Relaxed structures from a DFT study of O on N's site at the perfect basal screw dislocation in GaN (P63mc)

They can include metastable forms and reference structures, such as a clean host or a free molecule. Learned potentials proposed many of the starting structures, and made any amorphous part.

The defect in the dipole's cell (Ga288N287O, charge +1), relaxed in r2SCAN:
576
Lattice="16.6421 -15.5336 1.5917 16.5744 15.5336 -1.592 0 0 12.7345" pbc="T T T"
N 23.271 7.462 -0.702
Ga 10.365 8.084 -0.623
N 12.206 7.452 -0.472
Ga 21.427 8.101 -0.517
N 21.436 10.047 -0.496
Ga 12.209 10.668 -0.486
N 21.442 4.879 -0.399
Ga 12.219 5.501 -0.413
N 17.741 7.455 -0.404
Ga 15.899 8.091 -0.396
N 15.901 10.04 -0.401
Ga 17.739 10.68 -0.397
N 15.909 4.863 -0.306
Ga 17.742 5.507 -0.316
N 17.734 12.629 -0.324
Ga 15.896 13.264 -0.3
N 12.203 2.265 -0.177
Ga 21.403 2.933 -0.21
N 17.73 2.271 -0.118
Ga 15.893 2.914 -0.134
N 15.926 -0.318 0.146
Ga 17.753 0.323 0.127
N 21.453 -0.319 0.23
Ga 12.237 0.32 0.186
N 3.86 2.275 0.207
Ga 29.753 2.912 0.182
N 17.765 -2.904 0.333
Ga 15.925 -2.268 0.305
Ga 23.263 0.345 0.342
N 26.102 2.249 0.269
N 12.244 -2.913 0.391
Ga 21.459 -2.275 0.433
N 10.427 -0.321 0.38
Ga 10.411 -2.263 0.532
N 10.405 -5.487 0.646
N 23.3 -2.887 0.645
Ga 7.609 2.905 0.563
Ga 24.436 3.059 0.635
N 7.613 4.855 0.613
Ga 26.107 5.543 0.603
Ga 23.308 -4.849 0.665
N 27.01 -5.495 0.944
Ga 6.7 -4.843 0.934
N 24.257 4.901 0.937
Ga 24.205 8.093 0.876
N 6.69 -2.892 0.963
Ga 9.443 5.491 0.968
N 9.43 7.445 0.954
Ga 27.016 -2.271 1.059
N 20.504 7.454 1.092
Ga 13.135 8.087 1.127
N 13.137 10.037 1.111
Ga 20.504 10.681 1.113
N 28.848 -2.915 1.202
Ga 4.853 -2.269 1.173
N 27.015 -0.317 1.206
N 9.392 2.251 1.247
N 13.148 4.861 1.203
Ga 20.502 5.509 1.195
N 14.976 7.453 1.196
Ga 18.661 8.094 1.18
N 18.666 10.042 1.186
Ga 14.976 10.674 1.192
Ga 6.643 0.352 1.316
N 18.672 4.864 1.283
Ga 14.981 5.503 1.27
N 14.972 12.624 1.276
Ga 18.659 13.267 1.276
N 4.837 -0.319 1.389
Ga 28.841 0.313 1.403
N 20.485 2.262 1.426
Ga 13.133 2.913 1.404
N 32.534 -0.32 1.451
Ga 1.148 0.327 1.477
N 14.968 2.27 1.47
Ga 18.642 2.914 1.453
N 15.004 -13.266 1.717
Ga 18.681 -12.613 1.749
N 18.682 -0.32 1.747
Ga 14.996 0.322 1.719
N 13.173 -0.321 1.793
Ga 20.506 0.318 1.772
N 28.81 2.26 1.765
Ga 4.794 2.927 1.839
N 18.697 -10.662 1.909
Ga 15.021 -10.03 1.914
N 15.005 -2.909 1.912
Ga 18.684 -2.273 1.919
Ga 27.001 2.916 1.933
N 13.182 -10.675 1.974
Ga 20.535 -10.021 1.999
N 15.008 -8.081 1.99
Ga 18.693 -7.441 2.01
N 18.694 -5.491 2.004
Ga 15.008 -4.857 1.995
N 20.524 -2.908 2.021
Ga 13.168 -2.269 1.957
Ga 9.443 0.323 1.962
N 6.589 2.243 2.025
N 20.533 -8.072 2.098
Ga 13.172 -7.441 2.055
N 13.169 -5.496 2.073
Ga 20.534 -4.862 2.078
N 24.252 -0.273 2.083
N 9.476 -8.064 2.22
N 9.462 -2.903 2.165
Ga 24.238 -2.254 2.246
N 27 4.853 2.16
Ga 6.663 5.49 2.195
Ga 24.235 -7.449 2.306
N 24.24 -5.49 2.278
Ga 9.473 -4.85 2.254
N 7.634 -5.493 2.504
Ga 26.076 -4.855 2.522
Ga 7.639 -2.252 2.544
N 23.272 7.421 2.483
N 26.061 -2.896 2.61
N 10.389 4.853 2.6
Ga 23.272 5.47 2.572
Ga 10.365 8.083 2.559
N 12.206 7.452 2.711
Ga 21.434 8.09 2.666
N 21.438 10.039 2.686
Ga 12.209 10.669 2.696
N 3.922 -2.903 2.765
Ga 29.777 -2.274 2.819
N 7.685 -0.31 2.757
Ga 26.032 0.322 2.806
Ga 10.377 2.909 2.837
N 21.441 4.843 2.787
Ga 12.219 5.501 2.77
N 17.74 7.454 2.778
Ga 15.898 8.091 2.787
N 15.901 10.04 2.782
Ga 17.739 10.679 2.786
N 15.906 4.863 2.876
Ga 17.739 5.506 2.866
N 17.735 12.629 2.859
Ga 15.896 13.264 2.883
N 2.076 -0.317 3.043
N 29.776 -0.323 2.979
Ga 3.901 0.34 3.029
O 23.039 2.128 3.033
N 12.203 2.264 3.006
Ga 15.886 2.914 3.048
Ga 21.309 2.915 3.016
Ga 31.606 0.319 3.058
N 17.72 2.27 3.065
N 17.758 -13.261 3.318
Ga 15.929 -12.62 3.324
N 15.922 -0.32 3.33
Ga 17.748 0.322 3.312
N 21.415 -0.343 3.428
Ga 12.237 0.319 3.369
N 3.86 2.275 3.39
Ga 29.749 2.911 3.365
N 15.938 -10.671 3.493
Ga 17.775 -10.027 3.507
N 17.763 -2.907 3.518
Ga 15.924 -2.27 3.49
N 25.943 2.253 3.49
N 21.463 -10.656 3.592
Ga 12.267 -10.03 3.593
N 17.77 -8.077 3.594
Ga 15.931 -7.443 3.583
N 15.93 -5.494 3.588
Ga 17.769 -4.858 3.587
N 12.243 -2.915 3.575
Ga 21.439 -2.297 3.622
N 10.427 -0.322 3.563
Ga 23.226 0.236 3.598
N 12.241 -8.083 3.653
Ga 21.464 -7.444 3.706
N 21.466 -5.488 3.689
Ga 12.245 -4.86 3.671
Ga 10.41 -2.265 3.716
Ga 7.609 2.905 3.746
Ga 10.406 -7.438 3.809
N 10.404 -5.494 3.834
Ga 23.305 -4.853 3.848
N 23.29 -2.889 3.828
N 7.613 4.855 3.797
Ga 26.048 5.488 3.794
N 23.301 -8.088 3.876
N 27.01 -5.495 4.124
Ga 6.7 -4.844 4.118
N 6.69 -2.893 4.146
N 24.21 4.817 4.147
N 9.431 7.445 4.137
Ga 24.2 8.084 4.056
Ga 27.015 -2.268 4.242
Ga 9.443 5.491 4.151
Ga 24.213 2.884 4.278
N 20.504 7.452 4.271
Ga 13.135 8.086 4.31
N 13.137 10.036 4.293
Ga 20.505 10.679 4.295
N 28.847 -2.914 4.384
Ga 4.854 -2.269 4.357
N 27.021 -0.315 4.386
N 9.392 2.25 4.431
N 13.147 4.86 4.386
Ga 20.497 5.511 4.383
N 14.976 7.453 4.379
Ga 18.661 8.093 4.362
N 18.666 10.042 4.369
Ga 14.976 10.674 4.375
Ga 6.644 0.352 4.5
N 18.664 4.868 4.465
Ga 14.981 5.503 4.454
N 14.973 12.624 4.459
Ga 18.659 13.266 4.458
N 4.837 -0.319 4.572
N 32.535 -0.32 4.632
Ga 28.843 0.313 4.583
N 20.428 2.26 4.626
Ga 13.132 2.913 4.588
Ga 18.612 2.919 4.649
Ga 1.149 0.327 4.66
N 14.965 2.27 4.655
N 15.001 -13.266 4.899
Ga 18.681 -12.613 4.932
N 18.667 -0.325 4.936
Ga 14.994 0.321 4.904
N 28.797 2.261 4.937
N 13.171 -0.322 4.976
Ga 20.483 0.322 4.97
Ga 4.795 2.927 5.022
N 18.698 -10.662 5.093
Ga 15.02 -10.031 5.099
N 15.004 -2.91 5.096
Ga 13.167 -2.27 5.141
Ga 18.679 -2.275 5.107
Ga 9.443 0.322 5.146
Ga 26.98 2.91 5.097
N 13.182 -10.677 5.16
Ga 20.535 -10.022 5.183
N 15.007 -8.082 5.174
Ga 13.17 -7.444 5.239
Ga 18.692 -7.442 5.194
N 18.692 -5.492 5.189
Ga 15.007 -4.859 5.179
N 20.519 -2.91 5.217
N 6.59 2.243 5.209
N 20.533 -8.073 5.282
N 13.169 -5.498 5.257
Ga 20.532 -4.864 5.268
N 9.461 -2.905 5.349
N 24.279 -0.331 5.253
N 26.991 4.849 5.343
N 9.461 -8.098 5.405
Ga 9.47 -4.852 5.438
Ga 24.244 -2.283 5.439
Ga 6.664 5.489 5.379
Ga 24.235 -7.45 5.489
N 24.24 -5.491 5.461
N 7.632 -5.499 5.685
Ga 26.081 -4.862 5.706
Ga 7.638 -2.253 5.728
N 23.27 7.435 5.669
Ga 10.366 8.081 5.744
N 26.071 -2.908 5.795
N 10.389 4.853 5.784
Ga 23.264 5.487 5.758
Ga 21.431 8.091 5.849
N 3.922 -2.905 5.947
N 7.685 -0.311 5.94
N 12.207 7.451 5.895
N 21.436 10.04 5.87
Ga 12.212 10.666 5.88
Ga 29.779 -2.274 6.001
Ga 26.057 0.313 5.994
N 23.187 2.225 5.958
Ga 10.376 2.909 6.021
N 21.429 4.866 5.968
Ga 12.22 5.5 5.955
N 17.74 7.457 5.962
Ga 15.897 8.091 5.97
N 15.901 10.04 5.965
Ga 17.74 10.679 5.969
N 17.735 12.629 6.042
N 15.904 4.864 6.06
Ga 17.737 5.509 6.052
Ga 15.898 13.264 6.066
N 2.077 -0.317 6.226
N 29.78 -0.323 6.158
Ga 3.902 0.339 6.212
Ga 31.609 0.319 6.24
N 12.203 2.264 6.19
Ga 15.879 2.915 6.237
Ga 21.39 2.917 6.155
N 17.707 2.27 6.258
N 17.758 -13.261 6.501
Ga 15.929 -12.62 6.505
N 15.918 -0.32 6.516
Ga 17.742 0.323 6.501
Ga 29.745 2.912 6.539
N 21.441 -0.325 6.601
Ga 12.237 0.32 6.553
N 3.861 2.274 6.573
N 15.939 -10.671 6.676
Ga 17.775 -10.026 6.691
N 17.761 -2.907 6.706
Ga 15.922 -2.27 6.675
N 10.426 -0.322 6.747
Ga 23.249 0.334 6.707
N 25.996 2.248 6.684
N 21.464 -10.656 6.776
Ga 12.254 -10.031 6.772
N 12.237 -8.084 6.835
N 17.77 -8.077 6.778
Ga 15.931 -7.443 6.766
N 15.93 -5.494 6.772
Ga 17.768 -4.857 6.772
N 12.242 -2.917 6.759
Ga 21.454 -2.28 6.805
Ga 21.464 -7.446 6.89
N 21.467 -5.492 6.874
Ga 12.242 -4.862 6.853
Ga 10.41 -2.265 6.899
Ga 7.609 2.905 6.931
Ga 10.398 -7.448 6.984
N 10.401 -5.499 7.014
Ga 23.305 -4.858 7.035
N 23.293 -2.9 7.016
N 7.613 4.855 6.981
Ga 26.055 5.499 6.979
N 23.302 -8.089 7.06
Ga 24.203 8.091 7.238
N 27.013 -5.499 7.31
Ga 6.699 -4.847 7.3
N 6.69 -2.894 7.329
N 24.224 4.852 7.337
Ga 9.444 5.49 7.336
N 9.431 7.444 7.322
Ga 27.023 -2.276 7.426
Ga 24.221 2.908 7.386
Ga 4.853 -2.27 7.54
N 20.502 7.458 7.457
Ga 13.135 8.086 7.494
Ga 18.66 8.095 7.546
N 13.139 10.035 7.478
Ga 20.504 10.68 7.478
N 28.854 -2.918 7.567
N 27.038 -0.326 7.569
N 9.392 2.251 7.615
N 13.147 4.861 7.571
N 18.664 4.869 7.649
Ga 14.981 5.503 7.639
Ga 20.496 5.512 7.561
N 14.977 7.453 7.563
N 18.665 10.044 7.553
Ga 14.977 10.673 7.559
N 14.977 12.623 7.643
Ga 18.658 13.267 7.643
Ga 6.643 0.352 7.684
N 4.837 -0.32 7.756
N 32.537 -0.32 7.814
Ga 1.15 0.327 7.842
Ga 28.855 0.313 7.766
N 14.963 2.271 7.843
N 20.461 2.27 7.782
Ga 13.131 2.914 7.774
Ga 18.636 2.919 7.82
N 14.999 -13.265 8.078
Ga 18.682 -12.613 8.114
N 18.68 -0.319 8.115
Ga 14.993 0.322 8.09
Ga 20.501 0.333 8.142
N 28.819 2.26 8.122
N 13.17 -0.322 8.161
Ga 4.794 2.926 8.206
N 13.179 -10.675 8.338
N 18.698 -10.662 8.276
Ga 15.017 -10.03 8.279
N 15.004 -2.909 8.282
Ga 13.166 -2.27 8.325
Ga 18.685 -2.271 8.288
Ga 9.443 0.322 8.329
Ga 27.004 2.914 8.264
Ga 20.535 -10.022 8.367
N 15.006 -8.081 8.357
Ga 13.169 -7.444 8.42
Ga 18.694 -7.44 8.377
N 13.168 -5.498 8.439
N 18.695 -5.489 8.372
Ga 15.006 -4.858 8.362
Ga 20.535 -4.858 8.449
N 20.525 -2.904 8.396
N 24.293 -0.317 8.417
N 6.589 2.243 8.393
N 20.533 -8.073 8.467
N 9.461 -2.904 8.531
N 27.002 4.853 8.525
N 9.464 -8.088 8.59
N 24.242 -5.494 8.646
Ga 9.471 -4.851 8.619
Ga 24.248 -2.268 8.614
Ga 6.663 5.489 8.563
Ga 24.236 -7.451 8.674
N 7.633 -5.493 8.869
Ga 26.081 -4.862 8.889
Ga 7.639 -2.253 8.91
Ga 23.267 5.504 8.931
N 23.27 7.449 8.854
Ga 10.366 8.082 8.928
N 26.072 -2.908 8.977
N 10.389 4.853 8.968
Ga 21.43 8.096 9.033
N 3.922 -2.903 9.131
N 7.685 -0.311 9.123
N 23.185 2.225 9.103
Ga 12.22 5.501 9.139
N 12.208 7.452 9.08
N 17.74 7.456 9.146
N 15.901 10.04 9.15
N 21.436 10.045 9.054
Ga 12.212 10.666 9.064
Ga 29.783 -2.277 9.184
Ga 26.063 0.309 9.163
Ga 10.376 2.909 9.206
N 15.906 4.864 9.244
N 21.435 4.875 9.152
Ga 17.739 5.508 9.235
Ga 15.898 8.091 9.155
Ga 17.739 10.68 9.154
N 17.735 12.63 9.227
N 29.788 -0.326 9.342
Ga 21.395 2.926 9.328
Ga 15.896 13.264 9.251
N 2.076 -0.317 9.411
Ga 3.901 0.34 9.396
Ga 31.615 0.319 9.423
N 12.202 2.265 9.375
N 17.724 2.273 9.435
Ga 15.89 2.915 9.418
N 17.759 -13.261 9.682
Ga 15.932 -12.619 9.684
N 15.925 -0.318 9.698
Ga 12.236 0.32 9.737
Ga 17.752 0.325 9.681
Ga 29.766 2.914 9.717
N 21.448 -0.319 9.78
N 3.86 2.275 9.757
N 15.939 -10.67 9.856
Ga 17.776 -10.026 9.873
Ga 15.932 -7.442 9.948
N 12.243 -2.915 9.943
N 17.765 -2.904 9.887
Ga 15.925 -2.268 9.857
N 10.426 -0.321 9.93
Ga 23.256 0.336 9.87
N 26.026 2.253 9.857
N 21.463 -10.656 9.96
Ga 12.262 -10.027 9.954
N 12.241 -8.081 10.019
N 17.77 -8.076 9.961
N 15.931 -5.492 9.955
Ga 12.244 -4.859 10.036
Ga 17.77 -4.855 9.955
Ga 21.459 -2.275 9.986
Ga 21.465 -7.443 10.073
N 21.469 -5.489 10.056
Ga 10.411 -2.263 10.082
Ga 7.609 2.905 10.114
N 23.302 -8.089 10.244
Ga 10.404 -7.44 10.164
N 10.403 -5.493 10.198
Ga 23.308 -4.852 10.216
N 23.298 -2.892 10.196
N 7.613 4.855 10.165
Ga 26.069 5.513 10.154
Ga 24.207 8.103 10.418
N 27.013 -5.498 10.494
Ga 6.699 -4.842 10.483
N 6.689 -2.891 10.512
Ga 24.266 2.932 10.456
N 24.233 4.864 10.513
Ga 9.443 5.491 10.519
N 9.431 7.446 10.506
Ga 27.025 -2.278 10.606
N 20.503 7.46 10.642
Ga 4.853 -2.268 10.723
N 27.044 -0.326 10.744
Ga 20.498 5.515 10.743
N 14.977 7.453 10.747
Ga 13.135 8.086 10.679
Ga 18.66 8.096 10.73
N 13.138 10.036 10.663
N 18.665 10.044 10.737
Ga 14.976 10.674 10.743
Ga 20.503 10.683 10.662
N 28.856 -2.918 10.751
N 9.391 2.251 10.799
N 13.149 4.861 10.755
N 18.669 4.869 10.833
Ga 14.982 5.503 10.822
N 14.973 12.624 10.828
Ga 18.658 13.268 10.827
N 4.836 -0.319 10.939
Ga 28.862 0.311 10.946
Ga 6.643 0.353 10.867
N 32.534 -0.319 11.002
Ga 1.149 0.327 11.028
N 14.969 2.271 11.024
N 20.479 2.277 10.97
Ga 13.134 2.913 10.957
Ga 18.648 2.919 11.002
N 15.013 -13.266 11.261
Ga 18.68 -12.613 11.298
N 13.173 -0.321 11.344
N 18.688 -0.317 11.297
Ga 14.996 0.322 11.271
Ga 20.511 0.336 11.324
N 28.847 2.258 11.298
Ga 4.794 2.927 11.39
Ga 27.053 2.923 11.419
N 13.187 -10.673 11.519
N 18.697 -10.662 11.46
Ga 15.024 -10.029 11.462
Ga 20.535 -10.021 11.55
N 15.009 -8.08 11.54
Ga 15.008 -4.856 11.545
N 15.005 -2.908 11.464
Ga 13.168 -2.268 11.508
Ga 18.689 -2.269 11.47
Ga 9.443 0.322 11.513
N 20.533 -8.072 11.649
Ga 13.173 -7.44 11.602
Ga 18.694 -7.44 11.56
N 13.17 -5.495 11.623
N 18.696 -5.489 11.555
Ga 20.536 -4.857 11.631
N 20.529 -2.902 11.577
N 24.293 -0.306 11.611
N 6.588 2.244 11.576
N 9.462 -2.9 11.715
N 27.012 4.861 11.7
Ga 6.663 5.49 11.746
N 9.468 -8.078 11.773
N 24.242 -5.49 11.829
Ga 9.473 -4.845 11.802
Ga 24.248 -2.26 11.795
Ga 24.236 -7.449 11.857
N 7.635 -5.485 12.053
Ga 26.081 -4.858 12.072
Ga 7.638 -2.252 12.095
Ga 23.26 5.531 12.097
N 26.072 -2.903 12.16
N 10.389 4.853 12.151
N 3.922 -2.901 12.315
N 7.685 -0.31 12.308
Ga 26.07 0.298 12.331
N 23.184 2.218 12.33
Ga 29.778 -2.276 12.371
Ga 10.377 2.909 12.388
N 29.777 -0.324 12.533
N 2.076 -0.316 12.595
Ga 3.901 0.34 12.58
Ga 31.608 0.319 12.611
N 17.758 -13.261 12.868
Ga 15.93 -12.62 12.874
N 15.939 -10.67 13.042
N 21.463 -10.656 13.143
Ga 12.274 -10.023 13.135
Ga 17.776 -10.026 13.057
N 17.77 -8.076 13.144
Ga 15.932 -7.442 13.133
N 15.931 -5.492 13.139
Ga 17.769 -4.856 13.137
N 12.245 -8.077 13.202
N 21.47 -5.488 13.238
Ga 12.247 -4.857 13.22
Ga 10.411 -7.429 13.345
Ga 21.465 -7.443 13.256
N 23.302 -8.088 13.427
